Tl2PdFBr3 (space group Amm2, no. 38), I_Br (site 1 of 2), substituted fraction x = 1/12 by optPBE-vdW (remark: doubtful: it includes the strain energy of another functional's geometry) -> substitution energy 0.34 eV
Ba3YSb3 (space group C2/c, no. 15), Sr_Ba (4-fold site), substituted fraction x = 1/12 by DFT (LDA) (remark: doubtful: it includes the strain energy of another functional's geometry) -> substitution energy 0.06 eV
WMoS3Se (space group P-6m2), Ti substituting for W (site 2 of 2), 1 in 6 by r2SCAN+D3(BJ) -> substitution energy -0.71 eV
MgCdSTe (space group I212121), As substituting for S, 1 in 8 by AM05 (remark: doubtful: it includes the strain energy of another functional's geometry) -> substitution energy 2.38 eV
TiNi2ZnAl4 (space group I4/mmm), Ta substituting for Ti, 1 in 4 by hybrid DFT (HSE06) (remark: doubtful: it includes the strain energy of another functional's geometry) -> substitution energy 0.13 eV
In2Ga3Sb5 (space group F222, no. 22), Ge_Ga (site 2 of 2), substituted fraction x = 1/9 by PBEsol+D3 (remark: doubtful: it includes the strain energy of another functional's geometry) -> substitution energy 0.98 eV
SrBi2ZrO6 (space group R3, no. 146), Ge_Bi (site 2 of 2), substituted fraction x = 1/8 by DFT-PBEsol -> substitution energy 0.92 eV
Fe2AlGe (space group Fm-3m), Cr substituting for Fe, 1 in 16 by DFT-PBEsol -> substitution energy 0.76 eV
Mg2Zn2S3Se (space group R3m, no. 160), Al_Zn (next to 4 S), substituted fraction x = 1/8 by vdW-DF3-opt2 (remark: doubtful: it includes the strain energy of another functional's geometry) -> substitution energy 0.68 eV
θ-Al2O3 (space group C2/m), Nb substituting for Al (6-fold site), 1 in 12 by DFT (r2SCAN) -> substitution energy 3.83 eV
W3CrB4 (space group P1), Se substituting for B (site 4 of 4), 1 in 16 by PET-MAD-S 1.6 (machine-learned potential) -> substitution energy 4.91 eV
Ta3CN2 (space group P-6m2), S substituting for N (site 1 of 2), 1 in 16 by OFR2 (remark: doubtful: it includes the strain energy of another functional's geometry) -> substitution energy 1.79 eV
ZrTiSe4 (space group P2/m, no. 10), Cl_Se (next to 1 Ti and 2 Zr), substituted fraction x = 1/16 by DFT (r2SCAN) (remark: doubtful: it includes the strain energy of another functional's geometry) -> substitution energy -0.90 eV
Ta2Co (space group I4/mcm, no. 140), Bi_Ta, substituted fraction x = 1/16 by OFR2 (remark: doubtful: it includes the strain energy of another functional's geometry) -> substitution energy 1.78 eV
K2PdF6 (potassium hexafluoropalladate(IV)) (space group P-3m1, no. 164), Ag_Pd, substituted fraction x = 1/6 by DFT (r2SCAN) -> substitution energy 3.12 eV
TiPdSi (space group Pnma), Nb substituting for Ti, 1 in 8 by hybrid DFT (HSE06) (remark: doubtful: it includes the strain energy of another functional's geometry) -> substitution energy 0.44 eV
auricupride (AuCu3), Ca_Cu, substituted fraction x = 1/24 by hybrid DFT (HSE06) -> substitution energy 0.17 eV
In2Ga2PAs3 (space group Pm, no. 6), Si_As (site 6 of 6), substituted fraction x = 1/12 by r2SCAN+rVV10 (remark: doubtful) -> substitution energy 1.58 eV
Ba2PtCuSb2 (space group P-6m2, no. 187), Sn_Sb (next to 3 Pt), substituted fraction x = 1/8 by DFT-PBEsol -> substitution energy 0.69 eV
CaCu3S3 (space group R-3, no. 148), Sr_Ca, substituted fraction x = 1/8 by hybrid DFT (HSE06) -> substitution energy 0.08 eV
Mg2CuGaSe4 (space group I-42m), I substituting for Se, 1 in 20 by DFT (r2SCAN) -> substitution energy 1.69 eV
Cu2CdSnS2Se2 (space group Fmm2, no. 42), Bi_Sn, substituted fraction x = 1/4 by optB86b-vdW (remark: doubtful: it includes the strain energy of another functional's geometry) -> substitution energy 1.06 eV
1T-VSe2 (space group P-3m1), Te substituting for Se, 1 in 18 by r2SCAN+D3(BJ) (remark: doubtful: it includes the strain energy of another functional's geometry) -> substitution energy 0.74 eV
Zr3Sb4 (space group I4/mmm, no. 139), Hf_Zr (14-fold site), substituted fraction x = 1/15 by mBEEF (remark: doubtful: it includes the strain energy of another functional's geometry) -> substitution energy 0.61 eV